Calculated properties

| Formula | Case | Method | Result |
|---|---|---|---|
| aqueous [TaO(C2H4NO2)2(OH)(H2O)] | distorted pentagonal bipyramidal, singlet, ligand bound by 2 amine N and 2 carboxyl O; ligand, in any protonation state: glycinate | ωB97M-V/SMD//B3LYP-D4 with no outer waters | IAO partial charge of Ta 1.84 e; mean intrinsic atomic orbital charge per glycinate ligand -0.37 e; oxo ligand charge (IAO) -0.76 e; sum of IAO atomic charges over the OH ligand -0.48 e; net charge on the water ligand from IAO population analysis 0.15 e; IAO charge on the most positive H 0.440 e |
| aqueous [TaCl2(OH)4]⁻ | octahedral, singlet | ωB97M-V/SMD//B3LYP-D4 with no outer waters | IAO partial charge of Ta 1.82 e; mean IAO ligand charge ⟨q(Cl)⟩ -0.61 e; ⟨q_IAO⟩ of the OH ligands -0.40 e; IAO charge on the most positive H 0.413 e |